First-principles data

amorphous-phase InGaZnO4, O atom (bonded to 2 Ga and 1 Zn; to 2 Ga and 2 Zn without the defect; 3.35 Å from the defect) at an O vacancy (charge +2; the missing O was bonded to 1 In, 1 Ga and 2 Zn; nearest metals Zn at 1.9 Å, Ga at 2.4 Å, Zn at 2.5 Å, In at 2.6 Å and Ga at 3.4 Å) by r2SCAN (remark: not checked against measurements; a learned potential made the glass; includes a lasting rearrangement of the glass; without the cell's charged background, about 0.2 eV higher per unit of positive charge; with the core hole its sign may differ) -> initial-state ΔBE(O 1s) vs. the O mean in the defect-free film -0.11 eV, initial-state chemical shift of the O 1s XPS binding energy from the same atom's defect-free value -0.36 eV